Simulation summary

When an O atom (bonded to 4 In at 2.09 to 2.35 Å) in amorphous phase of In-Ga-Zn-O with 10:1:1 cation stoichiometry (defect-free, melt-quenched sample 6) is calculated with HSE06 on r²SCAN geometries (remark: such values missed their lab check; a learned potential made the glass), the ¹⁷O quadrupole coupling C_Q (eQV_zz/h) is -3.01 MHz.
When the reaction Ti(N(CH3)2)2Cl2* → Ti(N(CH3)2)2Cl* + Cl* on Al-terminated Al3Ti(110) precovered with 2.9 N(CH3)2 per nm² (1.4 nm² cell) is calculated with harmonic transition-state theory on optB88-vdW//rev-vdW-DF2 (remark: the same calculation in rev-vdW-DF2 missed its lab check on clean surfaces' barriers; the barrier may be too high, as the path starts above the reactants' lowest state; the program warned about an electronic state; the layer rearranges into a higher form than its reference, and a lower one may exist; may be too fast, as any rise to the separated fragments isn't counted), the log10 of the reactive uptake coefficient at 300 °C, excluding site blocking by the layer is -8.2.